Simulation summary

TaNI* on the N-terminated ε-TaN(10-11) surface by rev-vdW-DF2 -> d(Ta_ads–N_surf), shortest 1.97 Å, shortest tantalum-tantalum bond from adsorbate to surface 2.86 Å, d(N_ads–Ta_surf), shortest 2.11 Å, intramolecular Ta–I bond length of the adsorbed species 2.68 Å, intramolecular Ta–N bond length of the adsorbed species 1.89 Å
TaF5 adsorbed on bare TiN(100), coverage 0.86 per nm², intact by rev-vdW-DF2 -> length of the shortest adsorbate-to-surface Ta-N bond 2.04 Å